{"formula": "bare Si(111), with adatoms and rest atoms (2×2)", "case": "surface Si atom (bonded to 5 Si; 1.1 Å below the adsorbate-free surface's top heavy atom) beside reacted AlMe3 (split into C2H6Al (on Si) and CH3 (on Si)), coverage 0.65 per nm²", "xc": "r2SCAN+rVV10", "remark": "the real surface's full reconstruction is left out; other products may be lower", "min. Si-Si bond distance [angstrom]": 2.44, "length of the longest silicon–silicon bond [angstrom]": 2.57}